At the r2SCAN+rVV10 level, hexagonal Sc5Ge3(10-11) on monoclinic In6S7(001) shows a shortest distance across of 2.44 Å and an interface dipole of -1.47 eV.
According to r2SCAN+rVV10, Rh(111) on YF3(010) (β-YF3 structure) (remark: this method failed a lab check: a work of adhesion's change between two substrates) has a work of separation of 0.38 J/m², a work of adhesion (at most twice the metal's surface energy) of 0.38 J/m² and a contact angle of 149 degrees.
At the r2SCAN+rVV10 with HSE06 band edges level, Pm-3m Sr3BiN(110) on P-3m1 Er2O2Se(01-11) (remark: 4f levels left out) shows a valence offset (film less substrate) of 2.64 eV and a conduction offset (film less substrate) of 0.40 eV.
At the r2SCAN+rVV10 with HSE06 band edges level, Cmc21 HfGeTe4(010) on F-43m GaN(110) shows a valence offset (film less substrate) of 1.80 eV and a conduction offset (film less substrate) of -0.55 eV.